First-principles data

non-crystalline In-Zn oxide of metal composition In:Zn = 1:5, O atom (bonded to 2 In and 2 Zn at 1.97 to 2.33 Å), defect-free, quenched sample 6 / LAK on r²SCAN geometries (remark: such values missed their lab check; a learned potential made the glass) / quadrupole coupling C_Q of ¹⁷O 1.58 MHz
single Ta atom adsorbed on the Cu(100) surface at a biaxial tensile strain of 3% / r²SCAN+rVV10 (remark: the adatom is metastable, as it's lower once it enters or rearranges the surface; functionals disagree on its spin) / energy change on exchange with a surface atom -1.483 eV
Cl/Ge(001)-(2×1), Cl-covered everywhere but the reaction site, reaction SnCl2(g) → SnCl2* (addition to dangling bonds; the Sn atom bridges the two sites) at the two atoms of one dimer (bare Ge and bare Ge), 2.56 nm² cell / r²SCAN+rVV10 / length of the new Sn-Ge bond in the product (shorter of two) 2.69 Å / length of the new Sn-Ge bond in the product (longer of two) 2.70 Å
CH3C on Al-terminated NiAl(100) / RPBE//rev-vdW-DF2 (remark: the same calculation in rev-vdW-DF2 missed its lab check; some starts fell apart, so it may be short-lived) / formation energy (against CH4(g) and H2(g)) 1.87 eV
HfZrO4 [#7], substitutional nitrogen impurity at the oxygen site paired with a substitutional tungsten impurity at the hafnium site, polar orthorhombic phase, Hf and Zr in alternate (001) planes, charge +3, on the O site with 2 Hf at 2.04 to 2.13 Å and 1 Zr at 2.17 Å, atom: N with 1 O at 1.47 Å, 1 W at 1.86 Å and 1 Zr at 2.31 Å, part of the defect / DFT-r2SCAN / Bader charge of N (ground state) -0.66 e
baddeleyite (ZrO2), silver interstitial migration, path: the lowest for long-range travel, charge +2 / DFT-PBEsol (remark: a rival form or path lies close; the supercell may bias an open shell's anisotropy; not checked against measurements) / slope of the migration barrier with tensile biaxial strain in the (001) plane -55 meV/% / slope of the migration barrier with tensile strain under uniaxial stress along [100] -39 meV/%
HfO2(001) (monoclinic, aminated, 3.8 bridging NH2 + 3.8 bridging OH per nm²), surface Hf atom (bonded to 5 O and N, and to Cl of the adsorbate; 1.2 Å below the adsorbate-free surface's top heavy atom) beside intact adsorbed BCl3, coverage 0.95 per nm² / r²SCAN ΔSCF on r²SCAN+rVV10 geometries (remark: its lab check passed, but had no case like this; the surface is metastable, as it has a lower form; less sure for a transition metal in a compound) / core-level Hf 4f7/2 binding-energy shift (relative to the substrate's own line) 0.26 eV / initial-state part of the Hf 4f7/2 shift (relative to the substrate's own line) 0.19 eV / final-state (screening) part of the Hf 4f7/2 shift (relative to the substrate's own line) 0.07 eV
a bilayer of α-In2Se3-type In2Te3 (fourfold side down) on α-In2Se3-type In2Te3 (fourfold side up) with its upper layer shifted 7/12 of the cell's long diagonal from AcBbA AcCbA stacking, sites lettered from the bottom, anions in capitals, AcBbA BaAcB is at 1/3 / r²SCAN+rVV10 (remark: not checked against measurements) / energy relative to AcBbA BaAcB stacking 7.91 meV per unit cell / interlayer spacing between the facing atomic planes 3.393 Å
GaN, substitutional germanium impurity at the gallium site paired with a fluorine interstitial defect, charge +1, spin 1/2, about C1 symmetry, nucleus: Ga with 4 N at 1.94 to 2.00 Å, 1.94 Å from the atom with the most spin / DD-PBE0 on HSE06 geometries (remark: this charge is never the stable one; the isotropic part lacks core polarization) / isotropic ⁶⁹Ga hyperfine coupling a -71.8 MHz / axial ⁶⁹Ga hyperfine coupling b (A∥ = a + 2b) -1.63 MHz
InGaZnO4 [#10], substitutional nitrogen impurity at the oxygen site paired with a zinc-on-gallium antisite, with its cations ordered, on the O site with 2 Ga + 2 Zn neighbours at a mean 2.03 Å, net spin 1 μB at charge -1 and 0 μB at charge -2 / HISS (remark: the pair isn't bound at some charges; such values missed their lab check) / emission width at 0 K (hole capture at charge -2) 0.43 eV
Pd2Si [#189], iron interstitial migration / optB86b-vdW on r²SCAN geometries (remark: not checked against measurements; the whole cell distorts, so it may depend on the cell's size) / migration barrier (in all three dimensions) 2.10 eV / solution energy at the highest saddle (against bulk Fe) 3.11 eV
non-crystalline Ga-Zn oxide of metal composition Ga:Zn = 1:2, O atom (bonded to 2 Ga and 1 Zn; 2.81 Å from the defect) at interstitial H (charge +1; as a hydroxyl; nearest metals Ga at 2.4 Å, Zn at 2.4 Å, Zn at 2.5 Å, Zn at 2.9 Å and Zn at 3.0 Å) / DFT-r2SCAN (remark: such values missed their lab check; a learned potential made the glass; includes a lasting rearrangement of the glass) / quadrupole coupling C_Q of ¹⁷O 3.89 MHz / field-gradient asymmetry η 0.51